Computed values

HfSnS3Se (P3m1) by rVV10 → formation energy from the elements -0.99 eV atom⁻¹
TaC (R3m) by PET-OMAD-S (machine-learned potential) (remark: doubtful: it includes the strain energy of another functional's geometry) → formation energy from the elements 0.10 eV atom⁻¹; vs measured: TaC (Fm-3m): formation enthalpy = -146.4 kJ/mol (single crystal, 298 K)
AgCu2Al (F-43m) by DFT (LDA) → formation energy from the elements -0.09 eV atom⁻¹
TaSnS2Se2 (P3m1) by vdW-DF2 (remark: doubtful: it includes the strain energy of another functional's geometry) → formation energy from the elements -0.36 eV atom⁻¹
Eu3Y2Bi3 (P63/mcm) by PBE+U → formation energy from the elements -0.77 eV atom⁻¹
TiPtSi4 (Amm2) by WC (remark: doubtful: it includes the strain energy of another functional's geometry) → formation energy from the elements -0.30 eV atom⁻¹
AgCoSn (I4/mmm) by DFT-PBEsol → formation energy from the elements 0.19 eV atom⁻¹
CsEuGa4H4 (P2/m) by PET-OMat-S (machine-learned potential) → formation energy from the elements -0.24 eV atom⁻¹
LiTaO3 (Pnma) by DFT-PBEsol → formation energy from the elements -2.69 eV atom⁻¹; vs measured: LiTaO3 (hexagonal, R3c): formation enthalpy = -1419.2 kJ/mol (298 K)
CdZn5Se6 (Amm2) by SevenNet-0+D3(BJ) (machine-learned potential) → formation energy from the elements -0.36 eV atom⁻¹
NaAgH2O2 (Pma2) by DFT-PBEsol → formation energy from the elements -0.94 eV atom⁻¹
Mn2Co2N (Cmmm) by DFT-PBE (remark: doubtful) → formation energy from the elements -0.08 eV atom⁻¹
GaAlO3 (Cm) by rSCAN (remark: doubtful: it includes the strain energy of another functional's geometry) → formation energy from the elements -2.74 eV atom⁻¹
InGaTe2 (P-6m2) by RPBE+D3 (remark: doubtful: it includes the strain energy of another functional's geometry) → formation energy from the elements -0.38 eV atom⁻¹
LaYO3 (P3m1) by DFT-PBE → formation energy from the elements -3.47 eV atom⁻¹
YScP2 (P4/mmm) by DFT (LDA) → formation energy from the elements -1.64 eV atom⁻¹
InGaAsSb (R3m) by DFT-PBE (remark: doubtful: it includes the strain energy of another functional's geometry) → formation energy from the elements -0.21 eV atom⁻¹
Fe2Co3Ni3 (P-4m2) by DFT-PBE → formation energy from the elements -0.05 eV atom⁻¹
InGaAs2N4 (P3m1) by DFT-PBE → formation energy from the elements 0.46 eV atom⁻¹
BaSrCrBiSe6 (F-43m) by MACE-MPA-0 (machine-learned potential) → formation energy from the elements -0.82 eV atom⁻¹
GeO2 (Ima2) by DFT-PBEsol → formation energy from the elements -1.68 eV atom⁻¹; vs measured: GeO2 (phase not stated): formation enthalpy = -580 kJ/mol, or -2 eV/atom (298 K)
LiAsSe2 (C2/m) by PBE+D2 → formation energy from the elements -0.62 eV atom⁻¹
SnGe6Pb (P3m1) by PET-OMat-S (machine-learned potential) → formation energy from the elements 0.11 eV atom⁻¹
Nb3AsP2 (Cm), Cm ordered phase, 42% dissimilar pairs by PET-OMAD-S (machine-learned potential) → formation energy from the elements -0.98 eV atom⁻¹
Zn4S3Te (Cm) by revPBE → formation energy from the elements -0.63 eV atom⁻¹
MgGeO2 (P4/nmm) by DFT (LDA) → formation energy from the elements -1.79 eV atom⁻¹
ZrV2N3 (P-3m1) by DFT-PBE → formation energy from the elements -1.16 eV atom⁻¹
Sc4Se3Te3 (P2/m) by PBE+D3(BJ) → formation energy from the elements -1.42 eV atom⁻¹
AgInBi (Imm2) by BLYP (remark: doubtful: it includes the strain energy of another functional's geometry) → formation energy from the elements 0.27 eV atom⁻¹
BeY2As2Te (P-6m2) by PW91 → formation energy from the elements -0.86 eV atom⁻¹
TiTaAl6 (C2/m) by DFT-r2SCAN → formation energy from the elements -0.41 eV atom⁻¹
SiSn (P3m1) by PET-OMat-S (machine-learned potential) → formation energy from the elements 0.17 eV atom⁻¹